DFT results

Task: estimate the B2GP-PLYP-D3(BJ)//ωB97X-D3(BJ) result for the ion-pair process e⁻ + Cr(C$_{6}$H$_{6}$)(CO)$_{2}$ → [Cr(CO)$_{2}$]⁻ + [C$_{6}$H$_{6}$]⁺ + e⁻ (gas phase) (remark: not checked against measurements; a ground state's spin is unsure; spin-contaminated).
Answer: thermochemical threshold at 0 K 10.69 eV

Q: What does DD-r²SCAN give for the P–vacancy pair (P$_\text{Ge}$–V$_\text{Ge}$) in Ge (N↑ − N↓ equivalent to 1 μB at q = -2 and 0 μB at q = -3) (remark: less sure for a partly filled level; such values missed their lab check)?
A: The PL band width W(0 K) for hole capture by the -3 state is 0.05 eV.

Q: What does r²SCAN+rVV10 give for the ligand transfer F* + Zn(C2H5)2 → C2H5* + ZnF(C2H5), which hands C2H5 to a top Al atom (originally bonded to 4 F and 2 O) on AlOF in amorphous form (A = 1.39 nm² per surface cell) (remark: one site of one small amorphous model; the ligand ends on another atom; the starting site has a lower form)?
A: The r(C-Al) in the product, atoms meant to bond is 3.24 angstrom.

Task: estimate the DD-PBE0 on r²SCAN geometries result for an extra Pt atom in amorphous InGaZnO4 (charge +2, Fermi level at mid-gap, mean over cells' lowest sites) (remark: not checked against measurements; a learned potential made the glass).
Answer: solution energy relative to an isolated Pt atom -5.27 eV

Q: What does r²SCAN+rVV10 give for the band of the scissor of NH2 bonded to Si (2 modes per cell) at the reacting site before the step N-H* + Hf(NEtMe)4 → N-Hf(NEtMe)3* + HNEtMe on Si(100)-(2×1):H,NH$_{2}$ (one of each per dimer, NH$_{2}$ at the same end of every dimer in a row) (A$_{cell}$ = 1.2 nm²) (remark: not checked against measurements)?
A: The integrated IR absorption intensity per cell, polarised along the surface normal is 20 km/mol.

Q: What does r2SCAN meta-GGA give for an O atom (bonded to 1 In and 3 Zn; 2.67 Å from the defect) at interstitial H (charge -1; as H on metal; nearest metals Zn at 1.6 Å, Zn at 1.7 Å, Zn at 2.4 Å, Zn at 2.5 Å and In at 3.1 Å) in In-Zn-O in the amorphous phase (In:Zn at. ratio 1:5) (remark: not checked against measurements; a learned potential made the glass; usually not the lowest form at this charge; without the cell's charged background, about 0.2 eV higher per unit of positive charge; with the core hole its sign may differ)?
A: The O 1s binding energy shift without final-state effects, relative to the O average in the defect-free film is -0.33 eV and the O 1s BE shift (initial state only, same atom, defective minus pristine) is -0.16 eV.

Q: What does r2SCAN meta-GGA give for an O atom (bonded to 2 In and 1 Ga; 3.69 Å from the defect) at interstitial H (charge +1; as a hydroxyl; nearest metals In at 2.4 Å, In at 2.4 Å, In at 3.0 Å, Ga at 3.1 Å and Ga at 3.1 Å) in In-Ga-O in the amorphous phase (In:Ga at. ratio 2:1) (remark: not checked against measurements; a learned potential made the glass; without the cell's charged background, about 0.2 eV higher per unit of positive charge; with the core hole its sign may differ)?
A: The O 1s binding energy shift without final-state effects, relative to the O average in the defect-free film is -0.02 eV and the O 1s BE shift (initial state only, same atom, defective minus pristine) is 0.03 eV.

Q: What does rev-vdW-DF2 give for an ordered monolayer of the phosphonic acid C12H11O3P (R-PO(OH)2 → RPO3H* + ½ H2, R = biphenyl-4-yl) on Ni(111) (clean surface) (2-molecule cell, 4.81 molecules/nm²) (remark: not checked against measurements; uncertain by about 0.2 μB)?
A: The coating-induced spin moment change of the ferromagnetic slab is 0.2 μB per molecule.

Q: What does HSE06 ΔSCF on r²SCAN+rVV10 geometries give for a C atom (in a molecule with no bond to the surface; bonded to H, 2 C and Ru; C-C 1.42 Å, C-Ru 2.22 Å; one of 6 alike) of intact adsorbed (benzene)(1,3-cyclohexadiene)ruthenium on amorphous SiO2 with 4.1 OH per nm² (coverage 0.69 per nm²) (remark: not checked against measurements; one small patch, and a learned potential made the glass; the surface is metastable, as it has a lower form)?
A: The core-level C 1s binding-energy shift (relative to C bonded to H, 2 C and Ru in gaseous Ru(C6H6)(chd), a mean over 6 such atoms) is -0.21 eV.

Q: What does HSE06 on r²SCAN geometries give for an H atom (neighbours Ga at 1.64 Å (which has 4 O), In at 2.16 Å (5 O); nearest O at 2.42 and 2.56 Å) at an O vacancy with one H 2.0 Å away (charge -1; as H on metal; the missing O was bonded to 3 In; the metals nearest to the vacant site are In at 1.7 Å, In at 1.7 Å, In at 2.2 Å, Ga at 3.6 Å and Ga at 3.6 Å) in amorphous In-Ga-Zn-O (In:Ga:Zn = 3:1:2) (remark: such values missed their lab check, which had only other elements; a learned potential made the glass; metals trap two of the electrons, and in HSE06 such forms are almost never as stable as charge +1)?
A: The ²H quadrupolar coupling constant (C_Q) is 0.057 MHz and the quadrupolar asymmetry is 0.34.

Q: What does DFT (PBEsol) give for an fcc Cu bicrystal with substitutional Ni at its Σ5 (310)[001] symmetric tilt boundary (Ni at one atom per 0.20 nm² of GB, loading along the GB normal at 0 K, no Poisson relaxation, 40-site bicrystal cell, narrowest dimension 3.6 Å, GB separation 12 Å, strain from clean bicrystal length L$_{0}$, σ > 0 in tension) (remark: the boundary hardly binds this guest, so it's unlikely to reach this coverage; not fully relaxed)?
A: The normal stress at 16.5% elongation is 12.3 GPa, the normal stress at 18% elongation is 12.2 GPa, the normal stress at 21% elongation is 11.6 GPa and the normal stress at 24% elongation is 10.7 GPa.

Task: estimate the RPBE on r²SCAN geometries result for a substitutional Fe impurity at the Ta site (Fe$_\text{Ta}$) in Si$_{2}$Ta (P6$_{2}$22, #180) (chemical-potential range limited by precipitation of the pure elements or by vacancies forming spontaneously, without other compounds as competing phases) (remark: not checked against measurements).
Answer: Fe impurity formation energy in the Ta-rich limit, referenced to bulk Fe 1.68 eV and Fe impurity formation energy in the Si-rich limit, referenced to bulk Fe 0.35 eV

Q: What does r²SCAN on r²SCAN+rVV10 geometries give for an O atom (bonded to H and C, and to Al of the surface; donating an H bond to F) of intact adsorbed EtOH on F/AlN(0001) at θ = 0.75 F per surface Al (surface coverage 1.00 nm⁻²) (remark: the slab has an unscreened polarization field; a bond of the surface opens)?
A: The net Bader charge of the oxygen atom in the ground state is -1.35 e, the Bader charge of O with the core hole (hole charge included) is -0.85 e and the gain in QTAIM electron population of the adsorbate due to the core hole (exaggerates the charge transfer) is 0.15.

Task: estimate the r2SCAN meta-GGA result for an In atom (with a share of the trapped electrons; neighbours O at 2.22, 2.26 and 2.29 Å; H at 2.09 Å; nearest metal Zn at 2.74 Å; 2.09 Å from the defect) at an O vacancy holding one H (charge -1; as H on metal; the missing O was bonded to 1 In, 1 Ga and 1 Zn; nearest metals Ga at 1.7 Å, In at 2.2 Å, Zn at 2.4 Å, Zn at 3.1 Å and Zn at 3.2 Å) in amorphous In-Ga-Zn-O (In:Ga:Zn = 1:1:2) (remark: not checked against measurements; a learned potential made the glass; it may ionize in a larger cell; metals trap two of the electrons, and in HSE06 such forms are almost never as stable as charge +1; without the cell's charged background, about 0.2 eV higher per unit of positive charge; with the core hole its sign may differ).
Answer: In 1s binding energy shift without final-state effects, relative to the In average in the defect-free film 0.14 eV and In 1s BE shift (initial state only, same atom, defective minus pristine) 0.20 eV

Q: What does r²SCAN+rVV10 give for vacancy-compensated Ga-doped Pca2₁ ZrO$_{2}$, Ga on 6.25% of cation sites and vacancies on 1.56% of O sites (polar-phase (001) in-plane lattice, ε$_{∥}$ = -3%, this phase in its lowest-energy epitaxial orientation, single quasirandom Zr$_{30}$Ga$_{2}$O$_{63}$ supercell)?
A: The mean Bader charge on Ga atoms is 2.01 e, the mean Bader charge on Zr atoms is 2.68 e and the mean Bader charge on O atoms is -1.34 e.

Q: What does r²SCAN ΔSCF on r²SCAN+rVV10 geometries give for an F atom (bonded to Si; F-Si 1.58 Å) of intact adsorbed SiF4 on bare monoclinic HfO2(-111) (coverage 0.76 per nm²) (remark: its lab check passed, but had no case like this; at best metastable, as a reacted form is lower)?
A: The binding energy E$_{b}$ of the fluorine 1s level with respect to the vacuum level of the surface without adsorbates (calibrated to one measured line) is 691.60 eV.